First-principles data

Crystal; Space group; Theory; Result
CaNiCu4; P-6m2; PET-OMat-S (machine-learned potential); "shear modulus (Hill average) 48.87 GPa; Young's modulus (Hill average) 126.3 GPa; elastic constant C11 152.0 GPa; elastic constant C12 66.18 GPa; elastic constant C13 70.33 GPa; elastic constant C33 200.6 GPa"
Ba2Zn2SeS3; Pm; MACE-MPA-0 (machine-learned potential); "shear modulus (Hill average) 10.57 GPa; Young's modulus (Hill average) 27.26 GPa; highest zone-centre vibration of the computed cell 263.8 cm⁻¹; energy of mixing from BaZnSe2 and BaZnS2 in the P42/m structure 0.903 meV/atom; Poisson's ratio (Hill average) 0.290; longitudinal speed of sound in a polycrystal 3.180 km/s"
Tl8S2TeSe; P-1; DFT-PBEsol; "shear modulus (Hill average) 9.59 GPa; Young's modulus (Hill average) 24.99 GPa; highest zone-centre vibration of the computed cell 179.1 cm⁻¹; energy of mixing from Tl4SSe and Tl4STe in the C2/m structure 2.245 meV/atom; Poisson's ratio (Hill average) 0.303; longitudinal speed of sound in a polycrystal 1.993 km/s"
InO; I4/mmm; BLYP; "shear modulus (Hill average) 22.60 GPa; Young's modulus (Hill average) 61.35 GPa; Poisson's ratio (Hill average) 0.357"
Ni2Pd3AuZn6; I4mm; DFT-r2SCAN; "shear modulus (Hill average) 48.94 GPa; Young's modulus (Hill average) 133.1 GPa; Poisson's ratio (Hill average) 0.360; longitudinal speed of sound in a polycrystal 4.595 km/s; transverse speed of sound in a polycrystal 2.152 km/s; elastic Debye temperature 303.4 K"
Ta3Mo3C4; P4mm; PET-OMat-S (machine-learned potential); "shear modulus (Hill average) 111.1 GPa; Young's modulus (Hill average) 293.2 GPa; elastic constant C11 427.7 GPa; elastic constant C12 208.0 GPa; elastic constant C13 189.6 GPa; elastic constant C33 416.6 GPa"
Ta5Pd; P4/mmm; PET-OMAD-S (machine-learned potential); "shear modulus (Hill average) 45.25 GPa; Young's modulus (Hill average) 125.8 GPa; elastic constant C11 228.5 GPa; elastic constant C12 185.2 GPa; elastic constant C13 166.2 GPa; elastic constant C33 226.2 GPa"
Fe3PdPt3Ni2; Cm; EAM (force field); "shear modulus (Hill average) 44.52 GPa; Young's modulus (Hill average) 123.9 GPa; highest zone-centre vibration of the computed cell 253.8 cm⁻¹; energy of mixing from Fe3Pt4Ni2 and Fe3Pd4Ni2 in the C2/m structure 15.32 meV/atom; Poisson's ratio (Hill average) 0.392; longitudinal speed of sound in a polycrystal 4.178 km/s"
FeIrGa; P-62m; PET-OMat-S (machine-learned potential); "shear modulus (Hill average) 51.62 GPa; Young's modulus (Hill average) 139.8 GPa; elastic constant C11 259.1 GPa; elastic constant C12 164.4 GPa; elastic constant C13 89.74 GPa; elastic constant C33 247.9 GPa"
Y7Ir2Te2; Imm2; MACE-MPA-0 (machine-learned potential); "shear modulus (Hill average) 31.44 GPa; Young's modulus (Hill average) 81.74 GPa; highest zone-centre vibration of the computed cell 175.0 cm⁻¹; Poisson's ratio (Hill average) 0.300; longitudinal speed of sound in a polycrystal 3.950 km/s; transverse speed of sound in a polycrystal 2.111 km/s"
Ti5Ni3; Im-3m; EAM (force field); "shear modulus (Hill average) 34.48 GPa; Young's modulus (Hill average) 94.41 GPa; elastic constant C11 128.4 GPa; elastic constant C12 116.0 GPa; elastic constant C44 87.38 GPa; Poisson's ratio (Hill average) 0.369"
Mg3Au4Zn; P4/mmm; PET-OMAD-S (machine-learned potential); "shear modulus (Hill average) 30.71 GPa; Young's modulus (Hill average) 83.08 GPa; elastic constant C11 111.1 GPa; elastic constant C12 86.39 GPa; elastic constant C13 85.10 GPa; elastic constant C33 110.0 GPa"
GeBiTe3; P-31m; rev-vdW-DF2; "shear modulus (Hill average) 12.68 GPa; Young's modulus (Hill average) 31.96 GPa; elastic constant C11 56.44 GPa; elastic constant C12 17.98 GPa; elastic constant C13 12.24 GPa; elastic constant C33 23.22 GPa"
In4PAsSb2; Amm2; DFT-PBEsol; "shear modulus (Hill average) 22.94 GPa; Young's modulus (Hill average) 59.71 GPa; highest zone-centre vibration of the computed cell 278.5 cm⁻¹; Poisson's ratio (Hill average) 0.301; Vickers hardness (empirical estimate) 3.464 GPa; longitudinal speed of sound in a polycrystal 3.835 km/s"
Co2Al3Ga; Pn-3m; PET-OMat-S (machine-learned potential); "shear modulus (Hill average) 41.38 GPa; Young's modulus (Hill average) 111.0 GPa; highest zone-centre vibration of the computed cell 322.2 cm⁻¹; energy of mixing from CoAl2 and CoGa2 in the Fm-3m structure -6.388 meV/atom; Poisson's ratio (Hill average) 0.341; longitudinal speed of sound in a polycrystal 5.899 km/s"
Ba2As3P3; Cm; DFT-PBEsol; "shear modulus (Hill average) 23.07 GPa; Young's modulus (Hill average) 58.69 GPa; highest zone-centre vibration of the computed cell 352.3 cm⁻¹; energy of mixing from BaP3 and BaAs3 in the C2/m structure 36.58 meV/atom; Poisson's ratio (Hill average) 0.272; longitudinal speed of sound in a polycrystal 3.907 km/s"